Task: estimate the CCSD(T)//ωB97X-D3(BJ) result for the gas-phase dissociation B(CH2tBu)Cl2 → B(CH2tBu)Cl + Cl (remark: not checked against measurements).
Answer: D_0 5.11 eV

Q: What does ωB97M-V//ωB97X-D3(BJ) give for the gas-phase dissociation RuH(hfac)(CO)2 → RuH(CO)2 + hfac (hfac: hexafluoroacetylacetonato) (remark: not checked against measurements)?
A: The D_0 is 4.68 eV.

Q: What does r²SCAN-D4//ωB97X-D3(BJ) give for the gas-phase dissociation TiCl3(hfac) → TiCl2(hfac) + Cl (hfac: hexafluoroacetylacetonato) (remark: not checked against measurements)?
A: The D_0 is 3.10 eV.

Task: estimate the ωB97M-V//ωB97X-D3(BJ) result for the gas-phase dissociation La(iPr-fmd)3 → La(iPr-fmd)2 + iPr-fmd (iPr-fmd: N,N'-diisopropylformamidinato) (remark: not checked against measurements).
Answer: D_0 5.13 eV